First-principles data

compound & symmetry & case & measured & functional & remark & result \\
\hline
Cu$_{3}$O$_{4}$Sr & Cmmm & uniaxial [010] strain of -1.5% & - & DFT-PBEsol & doubtful & lowest zone-center optical phonon frequency (negative if imaginary) 123.0 1/cm \\
HIOSr & P6$_{3}$mc & - & - & DFT-PBEsol & - & C13 16.29 GPa; C33 63.63 GPa; C44 7.96 GPa; Poisson's ratio (Voigt–Reuss–Hill average) 0.324; aggregate compressional wave velocity V$_{P}$ 3.436 km s⁻¹; transverse acoustic velocity v$_{T}$ in polycrystalline form 1.754 km s⁻¹ \\
tetragonal O$_{4}$SrW & - & - & - & MACE-MPA-0+D3(BJ) (machine-learned potential) & - & volume 15.0 Å^3/atom \\
F$_{6}$NO$_{2}$Ru & Cmmm & P = 6 GPa & - & rVV10 & - & volume 11.2 Å^3/atom \\
Al$_{3}$IrNiRu & P3m1 & - & - & SCAN & - & volume 12.6 Å^3/atom \\
HgMg$_{3}$O$_{4}$ & P4/nmm & - & - & DFT-PBEsol & - & bulk elastic modulus 143 GPa \\
ZrNbF6 & Fm-3m & - & - & DFT-r2SCAN & doubtful: the cells may be in different spin or electronic states, so their differences needn't come from the stated change; without LO-TO splitting & top zone-centre optical mode 514 1/cm \\
NbAsP & P4/nmm & - & - & DFT-HSE06 & - & calculated energy gap 0.00 eV \\
Ba$_{2}$O$_{6}$SnZr & Fm$\bar{3}$m & P = 1.5 GPa & - & DFT-r2SCAN & - & lowest zone-center optical phonon frequency (negative if imaginary) 80.32 1/cm; mean electronic dielectric constant ε$_{∞}$ 4.270; orientationally averaged refractive index in the long-wavelength limit 2.066; n$_{e}$ − n$_{o}$ 0.000 \\
AsIn$_{6}$P$_{5}$ & Pmm2 & - & - & GFN1-xTB (tight binding) & - & θ$_{D}$ from the mean sound velocity 241.9 K \\
NZr$_{2}$ & R$\bar{3}$m & - & - & DFT-PBEsol & - & C13 88.97 GPa; C33 272.4 GPa; C44 14.23 GPa; Poisson's ratio (Voigt–Reuss–Hill average) 0.398; aggregate compressional wave velocity V$_{P}$ 5.436 km s⁻¹; transverse acoustic velocity v$_{T}$ in polycrystalline form 2.235 km s⁻¹ \\
Ba2MgH6 & P-3m1 & - & - & DFT-PBEsol & - & C33 84.07 GPa; C44 34.61 GPa; Poisson's ratio (Voigt–Reuss–Hill average) 0.181; aggregate compressional wave velocity V$_{P}$ 4.607 km s⁻¹; transverse acoustic velocity v$_{T}$ in polycrystalline form 2.874 km s⁻¹; θ$_{D}$ from the mean sound velocity 396.3 K \\
PRhSr & P6$_{3}$/mmc & - & - & DFT-PBEsol & - & C33 108.9 GPa; C44 31.26 GPa; Drude ħω_p (rms average over x, y and z) 5.513 eV; bare in-plane plasma frequency ω$_{p}$,ab 6.658 eV; Drude plasma energy ħω_p along the c axis 1.586 eV; product of resistivity and electron mean free path, averaged over directions 8.976 10⁻¹⁶ Ω m² \\
Mg$_{3}$Se$_{4}$Zn & I$\bar{4}$2m & - & - & MS-B86bl & - & volume 26.1 Å^3/atom \\
Mn$_{2}$O$_{6}$Zr & P$\bar{3}$1m & P = 10 GPa & - & PBEsol+DMFT & not the ground state & maximum dynamically screened moment of a d shell in the paramagnetic state 2.888 μB; maximum equal-time d-shell moment 3.092 μB \\
magnetite (Fe$_{3}$O$_{4}$) & Fd$\bar{3}$m & - & ordered moment = 3.82 μB (for Fe, A site, polarized neutron diffraction) & PBEsol+SOC & doubtful: the run may have ended in a false, metastable or unconverged electronic or spin state & largest local spin magnetic moment μ$_{spin}$ 3.749 μB \\
Zr3S5Te & P3m1 & +3% uniaxial strain along [11-20], other dimensions held & - & BEEF-vdW & - & DOS within ~0.2 eV of E$_{F}$ 0.240 states/eV per atom; ΔE vs. the undeformed cell 7.024 meV/atom; uniaxial stress (tension positive) 2.953 GPa \\
AlMn$_{3}$Sn$_{2}$ & Cmmm & - & - & DFT-PBEsol & not the ground state; without LO-TO splitting & top zone-centre optical mode 304 1/cm \\
InGa2Ge & R-3m & - & - & DFT-r2SCAN & - & volume 20.6 Å^3/atom \\
BaS$_{6}$Sc$_{2}$Sr & Cm & - & - & mTASK & doubtful & effective mass of electrons 1.01 m_0 \\
HfScTi$_{4}$ & P$\bar{6}$ & - & - & AM05 & doubtful: it includes the strain energy of another functional's geometry & enthalpy of formation 0.05 eV atom⁻¹ \\
Ge$_{3}$Pt$_{4}$Si$_{5}$ & P$\bar{4}$3m & - & - & SevenNet-l3i5 (machine-learned potential) & - & bulk elastic modulus 145 GPa \\
ZrAuZn2 & Fm-3m & on the lattice of TiAuZn2 & - & DFT-r2SCAN & - & DOS within ~0.2 eV of E$_{F}$ 0.438 states/eV per atom; mean carrier speed at the Fermi energy 5.000 10⁵ m/s; Drude ħω_p (rms average over x, y and z) 4.786 eV; product of resistivity and electron mean free path, averaged over directions 12.30 10⁻¹⁶ Ω m² \\
As$_{5}$Ga$_{2}$In$_{3}$ & R3m & - & - & DFT-HSE06 & - & calculated minimum direct band gap 0.405 eV \\